{"compound": "Sc2InC", "space_group": "R3m", "method": "DFT (PBEsol)", "cell volume per atom [Å3/atom]": 18.0}
{"compound": "ordered Mg0.25Cd0.5Hg0.25S0.25Se0.75", "space_group": "Pm", "method": "hybrid DFT (HSE06)", "cell volume per atom [Å3/atom]": 27.5}
{"compound": "Ag3NPd", "space_group": "Pm-3m", "method": "HSE12s+SOC", "cell volume per atom [Å3/atom]": 15.4}
{"compound": "Na2LiGaF6", "space_group": "Fm-3m", "method": "DFT (r2SCAN)", "cell volume per atom [Å3/atom]": 11.2}
{"compound": "Se6Sn2Ti", "space_group": "C2/m", "method": "SCAN+rVV10", "cell volume per atom [Å3/atom]": 25.3}
{"compound": "GaNbO6Sr2", "space_group": "I4/m", "method": "PET-OMAD-S (machine-learned potential)", "cell volume per atom [Å3/atom]": 12.2}
{"compound": "AlB2-type ScZn2", "method": "HSE12s", "cell volume per atom [Å3/atom]": 17.9}
{"compound": "Sn2Si2Ge", "space_group": "R3m", "system": "-0.8% uniaxial strain along [0001]", "method": "DFT (r2SCAN)", "cell volume per atom [Å3/atom]": 26.2}
{"compound": "CaNSc3", "space_group": "Pm-3m", "method": "DFT-LDA", "cell volume per atom [Å3/atom]": 18.9}
{"compound": "TiAgB", "space_group": "Cmcm", "system": "-2.4% biaxial strain in the (100) plane", "method": "TM", "cell volume per atom [Å3/atom]": 12.1}
{"compound": "CaMg3Se4", "space_group": "Cm", "system": "at 3 GPa", "method": "DFT-LDA", "cell volume per atom [Å3/atom]": 23.9}
{"compound": "CuIn3Sr", "space_group": "I4mm", "method": "WC", "cell volume per atom [Å3/atom]": 24.5}